{"compound": "Ag2CuF6", "space_group": "P21/c", "method": "HSE06", "theoretical Eg (direct) [eV]": 1.81}